[r2SCAN on r2SCAN+rVV10 geometries] bare Mo(110), surface Mo atom (bonded to 10 Mo, and to 3 C of the adsorbate; 0.1 Å above the adsorbate-free surface's top heavy atom) beside the adsorbed product of the step RuCp2 → Ru(C5H5)* + C5H5*, coverage 0.89 per nm² (remark: the product may have lower forms): Mo Bader charge (ground state) = 0.27 e, QTAIM charge of Mo in the presence of the core hole, including the hole's charge = -0.18 e